Simulation summary

Within r2SCAN with the gap of HSE06, with independent particles, PbSc2Se4 (R-3m) (gap: HSE06, wavelength: 365, period: 100, width: 30, height: 150) is found to have a 365 nm refractive index (RI) of the film of 4.33 and a film extinction coefficient at 365 nm of 2.15.
Sb4TeSe5 (P21) (gap: G0W0, wavelength: 365, period: 100, width: 30, height: 150) was studied in r2SCAN+rVV10 with the gap of G₀W₀@r2SCAN, with independent particles, where its 365 nm refractive index (RI) of the film equals 4.01 and its film extinction coefficient at 365 nm equals 2.37.
Within r2SCAN, with independent particles, Li5Ag4Sb3 (P31m, No. 157) (gap: HSE06, wavelength: 365, period: 100, width: 30, height: 150) is found to have a 365 nm refractive index (RI) of the film of 3.25 and a film extinction coefficient at 365 nm of 3.14.
Dy3PbB (Pm-3m, No. 221) (gap: HSE06, wavelength: 365, period: 100, width: 30, height: 150) was studied in PBEsol, with independent particles, where its 365 nm refractive index (RI) of the film equals 2.69 and its film extinction coefficient at 365 nm equals 4.00.
Within r2SCAN with the gap of HSE06, with independent particles, ordered LuInTe1.6Se0.4 (R-3m, No. 166) (gap: HSE06, wavelength: 365, period: 100, width: 30, height: 120) is found to have a 365 nm refractive index (RI) of the film of 4.06 and a film extinction coefficient at 365 nm of 2.49.
AgRh2Ir3Sb4Se8 (P-3, No. 147) (gap: HSE06, wavelength: 365, period: 100, width: 30, height: 150) was studied in r2SCAN+rVV10, with independent particles, where its 365 nm refractive index (RI) of the film equals 3.52 and its film extinction coefficient at 365 nm equals 2.37.
Mo2CuGa2Al3 (P-4m2, No. 115) (gap: HSE06, wavelength: 365, period: 100, width: 30, height: 150) was studied in r2SCAN, with independent particles, where its 365 nm refractive index (RI) of the film equals 3.96 and its film extinction coefficient at 365 nm equals 2.76.
PdMoO4 (Cmmm, No. 65) (gap: HSE06, wavelength: 365, period: 100, width: 30, height: 150) was studied in r2SCAN+U, with independent particles, where its 365 nm refractive index (RI) of the film equals 2.47 and its film extinction coefficient at 365 nm equals 1.64.
Within r2SCAN with the gap of HSE06, with independent particles, ullmannite-type IrSbSe (P213) (gap: HSE06, wavelength: 365, period: 100, width: 30, height: 150) is found to have a 365 nm refractive index (RI) of the film of 4.50 and a film extinction coefficient at 365 nm of 2.38.
Ca3Mg2Al4Si4P2 (C2/m) (gap: HSE06, wavelength: 365, period: 100, width: 30, height: 150) was studied in r2SCAN with the gap of HSE06, with independent particles, where its 365 nm refractive index (RI) of the film equals 4.01 and its film extinction coefficient at 365 nm equals 2.50.
Within r2SCAN with the gap of HSE06, with independent particles, ScNb3O6 (P6_322, No. 182) (gap: HSE06, wavelength: 365, period: 100, width: 30, height: 150) is found to have a 365 nm refractive index (RI) of the film of 3.61 and a film extinction coefficient at 365 nm of 1.29.
TmGeO (R-3m, No. 166) (gap: G0W0, wavelength: 365, period: 100, width: 30, height: 150) was studied in r2SCAN with the gap of G₀W₀@r2SCAN, with independent particles, where its 365 nm refractive index (RI) of the film equals 3.84 and its film extinction coefficient at 365 nm equals 1.24.
delafossite CuRhO2 (R-3m, No. 166) (gap: HSE06, wavelength: 365, period: 100, width: 30, height: 150) was studied in r2SCAN with the gap of HSE06, with independent particles, where its 365 nm refractive index (RI) of the film equals 3.84 and its film extinction coefficient at 365 nm equals 0.80.
θ-tantalum nitride (P-6m2, No. 187) (gap: HSE06, wavelength: 365, period: 100, width: 30, height: 225) was studied in r2SCAN, with independent particles, where its 365 nm refractive index (RI) of the film equals 3.94 and its film extinction coefficient at 365 nm equals 1.97.
Within r2SCAN with the gap of VASP's r2SCAN, with independent particles, antiperovskite Ca3SnO (gap: own, wavelength: 365, period: 100, width: 30, height: 150) is found to have a 365 nm refractive index (RI) of the film of 3.02 and a film extinction coefficient at 365 nm of 2.03.
Within r2SCAN, with independent particles, SrOs3RhB4 (Pc, No. 7) (gap: HSE06, wavelength: 365, period: 100, width: 30, height: 150) is found to have a 365 nm refractive index (RI) of the film of 3.24 and a film extinction coefficient at 365 nm of 2.44.
Within r2SCAN, with independent particles, Y2Re3In (R-3m, No. 166) (gap: HSE06, wavelength: 365, period: 100, width: 30, height: 150) is found to have a 365 nm refractive index (RI) of the film of 2.79 and a film extinction coefficient at 365 nm of 2.63.
Within r2SCAN, with independent particles, Ti2Sn8O5 (P2_1, No. 4) (gap: HSE06, wavelength: 365, period: 100, width: 30, height: 150) is found to have a 365 nm refractive index (RI) of the film of 3.24 and a film extinction coefficient at 365 nm of 2.61.